{"compound": "MnNi₂Si", "space_group": "#131", "method": "DFT-PBEsol", "remark": "not the ground state", "spin polarization near the Fermi level [%]": -31.35, "largest on-site spin moment [μ_B]": 3.178, "configurational energy (Fm3̄m ordering taken as zero) [meV per atom]": 93.53}
{"compound": "HgGeSe₂", "space_group": "#31", "system": "(001) in-plane biaxial strain of -2.4%", "method": "SCAN", "remark": "doubtful: it relaxed to a cell whose proportions differ from the given one's by over 8%", "strain energy [meV per atom]": 7.178, "mean in-plane stress σ∥ (positive = tensile) [GPa]": -1.764}